Computed values

| Crystal | Symmetry | System | expt. | Theory | Calculated Eg [eV] |
|---|---|---|---|---|---|
| ordered Si0.5Ge0.5 | #156 | - | Si0.5Ge0.5 (alloy, amorphous): optical gap = 1.43 eV (film, hydrogenated a-Si,Ge:H, about 50 at.% Ge, magnetron sputtered, Tauc plot) | optB88-vdW | 0.43 |
| beta-N4Si3 | #176 | - | N4Si3 (amorphous): band gap = 5.0 eV (stoichiometric) | DFT (PBEsol) | 4.01 |
| Ag3P7Si | #11 | - | - | HSE06@PBE | 1.02 |
| S2W | - | atomically thin sheet | - | hybrid DFT (HSE06) | 2.48 |